{"formula": "the gas-phase dissociative electron attachment e⁻ + VO2Br → VO2 + Br⁻", "xc": "CCSD(T)//ωB97X-D3(BJ)", "remark": "not checked against measurements; some of this molecule's thresholds have a large triples correction", "thermochemical threshold energy at 0 K [eV]": 0.63}
{"formula": "gas-phase dissociative ionization e⁻ + GeH(NMe2) → GeH + NMe2⁺ + 2 e⁻", "xc": "B2GP-PLYP-D3(BJ)//ωB97X-D3(BJ)", "remark": "not checked against measurements; a ground state's spin is unsure; the ion is taken intact, though it has a lower isomer", "thermochemical threshold energy at 0 K [eV]": 12.21}
{"formula": "the gas-phase dissociative ionization e⁻ + SnCl2Br2 → SnClBr2⁺ + Cl + 2 e⁻", "xc": "B2GP-PLYP-D3(BJ)//ωB97X-D3(BJ)", "remark": "not checked against measurements", "thermochemical threshold energy at 0 K [eV]": 11.80}
{"formula": "gas-phase dissociative ionization e⁻ + SnH2(NMe3) → SnH(NMe3)⁺ + H + 2 e⁻", "xc": "B2GP-PLYP-D3(BJ)//ωB97X-D3(BJ)", "remark": "not checked against measurements", "thermochemical threshold energy at 0 K [eV]": 8.45}
{"formula": "the gas-phase ion-pair formation e⁻ + SiH(NH2) → SiH⁺ + NH2⁻ + e⁻", "xc": "r2SCAN-D4//ωB97X-D3(BJ)", "remark": "not checked against measurements", "thermochemical threshold energy at 0 K [eV]": 12.02}
{"formula": "the gas-phase dissociative electron attachment e⁻ + SiMe2I → SiMe2⁻ + I", "xc": "ωB97M-V//ωB97X-D3(BJ)", "remark": "not checked against measurements", "thermochemical threshold energy at 0 K [eV]": 1.84}
{"formula": "gas-phase dissociative electron attachment e⁻ + EtPO3H2 → CH2P(O)(OH)2⁻ + CH3", "case": "parent molecule: ethylphosphonic acid", "xc": "PBE0-D3(BJ)//ωB97X-D3(BJ)", "remark": "not checked against measurements", "thermochemical threshold energy at 0 K [eV]": 2.04}
{"formula": "reaction CF3CH=CHF(g) + e⁻ → CF3CHCF(g) + H⁺(g) + 2e⁻", "case": "parent molecule: (E)-1,3,3,3-tetrafluoropropene", "xc": "CCSD(T)//ωB97X-D3(BJ)", "thermochemical threshold energy at 0 K [eV]": 18.46}
{"formula": "gas-phase electron-impact dissociative ionization e + AlI3 → AlI2⁺ + I + 2e", "xc": "r2SCAN-D4//ωB97X-D3(BJ)", "remark": "not checked against measurements", "thermochemical threshold energy at 0 K [eV]": 10.54}
{"formula": "gas-phase dissociative ionization e⁻ + AlMe(tBu) → AlMe⁺ + tBu + 2 e⁻", "xc": "B2GP-PLYP-D3(BJ)//ωB97X-D3(BJ)", "remark": "not checked against measurements", "thermochemical threshold energy at 0 K [eV]": 9.01}
{"formula": "electron-impact fragmentation of Cr(CO)6 gas into the anion Cr(CO)5⁻ and the cation CO⁺", "xc": "PBE0-D3(BJ)//ωB97X-D3(BJ)", "remark": "not checked against measurements", "thermochemical threshold energy at 0 K [eV]": 13.64}
{"formula": "fragmentation of gaseous InF(NH2) into InF and NH2⁻ upon electron capture", "xc": "CCSD(T)//ωB97X-D3(BJ)", "remark": "not checked against measurements", "thermochemical threshold energy at 0 K [eV]": 0.05}
{"formula": "Cl⁻ production by DEA to gas-phase AlCl3(AsH3) with AlCl2(AsH3) as the neutral fragment", "xc": "PBE0-D3(BJ)//ωB97X-D3(BJ)", "remark": "not checked against measurements", "thermochemical threshold energy at 0 K [eV]": 1.51}
{"formula": "the gas-phase ion-pair formation e⁻ + Sn(iPr)(NMe2)3 → Sn(NMe2)3⁻ + iPr⁺ + e⁻", "xc": "r2SCAN-D4//ωB97X-D3(BJ)", "remark": "not checked against measurements", "thermochemical threshold energy at 0 K [eV]": 7.17}
{"formula": "gas-phase dissociative ionization e⁻ + GeMe3(OPh) → GeMe3 + OPh⁺ + 2 e⁻", "xc": "PBE0-D3(BJ)//ωB97X-D3(BJ)", "remark": "not checked against measurements", "thermochemical threshold energy at 0 K [eV]": 11.93}
{"formula": "dissociative attachment reaction e⁻ + W(CO)(PH3)(g) → W(PH3)⁻(g, rearranged) + CO(g)", "xc": "CCSD(T)//ωB97X-D3(BJ)", "remark": "not checked against measurements", "thermochemical threshold energy at 0 K [eV]": -0.56}
{"formula": "gas-phase EI fragmentation pathway InH2I + e⁻ → InHI + H⁺ + 2e⁻", "xc": "ωB97M-V//ωB97X-D3(BJ)", "remark": "not checked against measurements", "thermochemical threshold energy at 0 K [eV]": 16.37}
{"formula": "the gas-phase dissociative ionization e⁻ + GeH2(iPr) → GeH2 + iPr⁺ + 2 e⁻", "xc": "CCSD(T)//ωB97X-D3(BJ)", "remark": "not checked against measurements", "thermochemical threshold energy at 0 K [eV]": 9.32}
{"formula": "gas-phase ion-pair formation e⁻ + ZrCl3(NMe2) → ZrCl3⁻ + NMe2⁺ + e⁻", "xc": "ωB97M-V//ωB97X-D3(BJ)", "remark": "not checked against measurements; a ground state's spin is unsure; the ion is taken intact, though it has a lower isomer", "thermochemical threshold energy at 0 K [eV]": 11.22}
{"formula": "gas-phase dissociative ionization e⁻ + SiMe2(NiPr2) → SiMe2⁺ + NiPr2 + 2 e⁻", "xc": "ωB97M-V//ωB97X-D3(BJ)", "remark": "not checked against measurements", "thermochemical threshold energy at 0 K [eV]": 10.41}
{"formula": "gas-phase dissociative electron attachment e⁻ + nBuNH2 → CH3CH2CH2CHNH2 + H⁻", "case": "parent molecule: butylamine", "xc": "r2SCAN-D4//ωB97X-D3(BJ)", "remark": "not checked against measurements", "thermochemical threshold energy at 0 K [eV]": 2.98}
{"formula": "gas-phase dissociative ionization e⁻ + CH2=CMeCOOMe → CH3OCO⁺ + CH3CCH2 + 2 e⁻", "case": "parent molecule: methyl methacrylate", "xc": "ωB97M-V//ωB97X-D3(BJ)", "thermochemical threshold energy at 0 K [eV]": 11.69}
{"formula": "gas-phase electron-impact dissociative ionization e + SOF → SF⁺ + O + 2e", "xc": "CCSD(T)//ωB97X-D3(BJ)", "remark": "not checked against measurements", "thermochemical threshold energy at 0 K [eV]": 15.41}
{"formula": "gas-phase dissociative electron attachment e⁻ + SiH2(iBu) → SiH2 + iBu⁻", "xc": "r2SCAN-D4//ωB97X-D3(BJ)", "remark": "not checked against measurements", "thermochemical threshold energy at 0 K [eV]": 2.86}